Computed values

At the DFT-HSE06 level, the C–F complex (C_O–F_i) in monoclinic HfO2 [P2_1/c] (charge 0, spin 1/2, on the O site with 3 Hf at a mean 2.08 Å, about C1 symmetry, nucleus: O with 4 Hf at 2.10 to 2.26 Å, 2.72 Å from the atom with the most spin) (remark: a lower, rearranged state exists) shows a ¹⁷O principal hyperfine coupling constant (smallest in magnitude) of -13.1 MHz, a principal component of A(¹⁷O) with the second-largest magnitude of -13.2 MHz, a principal component of A(¹⁷O) with the largest absolute value of -23.5 MHz and a core contribution to the ¹⁷O Fermi contact term of 2.43 MHz.
According to DFT-HSE06, Y substituting for Si (Y_Si) in alpha-quartz SiO2 (charge +1, spin 1, about C1 symmetry, nucleus: O with 2 Si at 1.61 Å, 2.6 Å from the atom with the most spin) (remark: a lower, rearranged state exists) has a ¹⁷O principal hyperfine coupling constant (smallest in magnitude) of -4.93 MHz, a principal component of A(¹⁷O) with the second-largest magnitude of -5.08 MHz, a principal component of A(¹⁷O) with the largest absolute value of -10.9 MHz and a core contribution to the ¹⁷O Fermi contact term of 1.36 MHz.
According to DFT-HSE06, Ti on Zr's site in monoclinic ZrO2 [P21/c] (charge +1, spin 1/2, about C1 symmetry, nucleus: O with 3 Zr at 2.05 to 2.14 Å, 2.74 Å from the atom with the most spin) (remark: a lower, rearranged state exists) has a ¹⁷O principal hyperfine coupling constant (smallest in magnitude) of 1.17 MHz, a principal component of A(¹⁷O) with the second-largest magnitude of 1.47 MHz, a principal component of A(¹⁷O) with the largest absolute value of -9.33 MHz and a core contribution to the ¹⁷O Fermi contact term of 2.83 MHz.
According to DFT-HSE06, a vacancy of O next to a vacancy of O in HfZrO4 [Pc] (polar orthorhombic phase, Hf and Zr in alternate (001) planes, charge -1, spin 1/2, on the O site with 2 Hf and 2 Zr at a mean 2.19 Å and the O site with 2 Hf and 2 Zr at a mean 2.19 Å, about C1 symmetry, nucleus: O with 2 Zr at 2.02 to 2.19 Å and 1 Hf at 2.09 Å, 3.6 Å from the atom with the most spin) (remark: this charge is never the stable one) has a ¹⁷O principal hyperfine coupling constant (smallest in magnitude) of -6.56 MHz, a principal component of A(¹⁷O) with the second-largest magnitude of -6.68 MHz, a principal component of A(¹⁷O) with the largest absolute value of -11.6 MHz and a core contribution to the ¹⁷O Fermi contact term of 1.08 MHz.